Simulation summary

When CdHgSeTe (space group R3m) (+2% biaxial strain in the (0001) plane) is calculated with HSE12, the theoretical band gap is 0.48 eV.

When Fr2MoCuI6 (space group Fm-3m) is calculated with HSE06 (remark: not the ground state), the theoretical band gap is 1.44 eV.

When Sc4NO3 (space group Pm-3m) is calculated with HSE06, the theoretical band gap is 0.00 eV.

When CaAg3Ga2 (space group Cmmm) (-1% biaxial strain in the (001) plane) is calculated with HSE06, the theoretical band gap is 0.00 eV.